DFT results

clean (111) surface of rhodium, surface Rh atom (bonded to 9 Rh, and to C of the adsorbate; 0.1 Å above the adsorbate-free surface's top heavy atom; one of 5 alike) beside intact adsorbed dicobalt hexacarbonyl tert-butylacetylene, coverage 1.01 × 10¹⁴ cm⁻²
functional: r2SCAN on r2SCAN+rVV10 geometries
remark: partly dissociated, with a bond stretched by over 18%; at best metastable, as a reacted form is lower
Bader charge on Rh in the ground state: 0.03 e
final-state Bader charge of Rh, including the core-hole charge: -0.08 e
difference between the highest and lowest initial-state Rh 3d5/2 shifts of like atoms: 0.07 eV

interstitial Rh atom in amorphous SiOC with 9% C and no H, charge state +1, averaged over the lowest-energy site in each cell
functional: DFT (r2SCAN)
remark: the glass is a bond-switching model
atoms-in-molecules (AIM) charge on Rh: 0.13 e
total spin moment M_tot: 0.7 μB